{"formula": "RuF5 adsorbed on Ru/Si-terminated CsCl-type RuSi(110) precovered with 10.3 F per nm²", "case": "0.97 nm² cell", "xc": "rev-vdW-DF2", "remark": "the surface itself rearranges; the layer rearranges into a lower form than its reference; an adsorbed state may be short-lived; the layer has a lower arrangement that the search missed; the search may have missed a lower arrangement of the layer; may include a further rebuilding of the surface; the layer is metastable", "shortest bond from adsorbate Ru to surface Si [Å]": 2.45, "shortest bond from adsorbate Ru to surface Ru [Å]": 2.94, "shortest bond from adsorbate F to surface Si [Å]": 1.66, "shortest bond from adsorbate F to surface Ru [Å]": 2.09, "longest Ru-F bond length within the adsorbate [Å]": 2.18}